DFT results

Calculations on the N_O defect in α-alumina (total magnetization (μB): 1 for q = +4, 0 for q = +3) with HSE (remark: it has rearranged away from the named sites; the same atoms are lower as another defect; an unsure charge correction) yield a mass-weighted atomic displacement between the relaxed +4 and +3 charge states of 1.86 amu^½ Å and a largest shift in atomic position between the relaxed +4 and +3 charge states of 0.22 angstrom.